Calculated properties

1. Zr3InB [Pm-3m]: GGA-PBEsol line resistivity at 8 nm linewidth and 300 K (square cross-section) 92.3 μΩ-cm
2. GaInLa6 [P4/mmm, tetragonal]: GGA-PBEsol line resistivity at 8 nm linewidth and 300 K (square cross-section) 136.3 μΩ-cm
3. Cu2Ca2K [P-6m2, hexagonal]: GGA-PBEsol line resistivity at 8 nm linewidth and 300 K (square cross-section) 21.4 μΩ-cm
4. L21 InAg2Y: GGA-PBEsol line resistivity at 8 nm linewidth and 300 K (square cross-section) 34.8 μΩ-cm
5. B1 ScSb: GGA-PBEsol line resistivity at 8 nm linewidth and 300 K (square cross-section) 47.0 μΩ-cm
6. TiSi [Cmcm, orthorhombic]: GGA-PBEsol line resistivity at 8 nm linewidth and 300 K (square cross-section) 36.7 μΩ-cm
7. Rh2CaGe2 [I4/mmm, tetragonal]: GGA-PBEsol line resistivity at 8 nm linewidth and 300 K (square cross-section) 22.4 μΩ-cm
8. KRuAs [P4/nmm]: GGA-PBEsol line resistivity at 8 nm linewidth and 300 K (square cross-section) 45.8 μΩ-cm